Calculated properties

Task: estimate the LDA on r²SCAN+rVV10 geometries result for the short-circuited Mo(110)/Pca2_1-Hf₀.₅Zr₀.₅O₂(001)/Mo(110) heterostructure (8 cation planes thick, ordered alloy, bcc Mo strained to fit the film, abrupt single-domain model, polarization counted from cubic fluorite, with Ti in place of all the outermost cations at its top interface, polarized toward the top interface) (remark: not checked against measurements).
Answer: top-contact Schottky barrier for electrons minus that of the stoichiometric contact 0.55 eV